First-principles data

ordered Cs$_{0.2}$K$_{0.4}$Na$_{0.4}$H (space group C2/m) by PET-MAD-S 1.6 (machine-learned potential) -> E$_f$ -0.21 eV atom⁻¹
K$_2$MgCl$_2$I$_2$ (space group I4/mmm) by HSE06 -> E$_f$ -1.81 eV atom⁻¹
Li2GeSe3 (space group Imm2) by PBEsol -> E$_f$ -0.75 eV atom⁻¹
Fr2Li3I5 (space group C2/m) by PBEsol -> E$_f$ -1.48 eV atom⁻¹
Nb$_6$VAl intermetallic (space group Pm-3) by PET-MAD-S 1.6 (machine-learned potential) -> E$_f$ -0.07 eV atom⁻¹
Ga4AlInN2As4 (space group P1) by SOGGA11 -> E$_f$ -0.17 eV atom⁻¹
VMoIrCu intermetallic (space group Pmmm) by r2SCAN -> E$_f$ -0.14 eV atom⁻¹
barium zinc fluoride (space group Cmcm) by r2SCAN -> E$_f$ -3.39 eV atom⁻¹
Ti4C3Si (space group Pmm2) by SevenNet-l3i5 (machine-learned potential) (remark: doubtful: it relaxed to a cell whose proportions differ from the given one's by over 8%) -> E$_f$ -0.29 eV atom⁻¹
Sr2SnS3Se (space group Ama2) by PBEsol -> E$_f$ -1.40 eV atom⁻¹
barium palladium oxide (BaPdO$_3$) (space group P6$_3$22) by SCAN+rVV10 -> E$_f$ -1.74 eV atom⁻¹
Cd2GeSiSb4 (space group I-4) by WC -> E$_f$ 0.11 eV atom⁻¹